{"compound": "clean Ru(0001) compared with amorphous SiO2 with an OH density of 4.1 nm⁻²", "system": "initial uptake of RuO4 after the inhibitor 2,2,6,6-tetramethyl-3,5-heptanedione (enol) (100 Pa; a full layer wherever it stays), precursor pressure of 10 Pa", "method": "transition-state theory on r2SCAN+rVV10 (no better than guessing on published processes)", "remark": "this method missed its lab check on sticking probabilities; first steps on ideal surfaces, not a film's selectivity; one patch of a glass that a learned potential made; the slab has a lower form; this approach missed its lab check on selectivity; uptake on Ru(0001) is rough; uptake on SiO2 may be too low", "log10 of the relative uptake rate on Ru(0001) versus SiO2 at 250 °C": 5.8}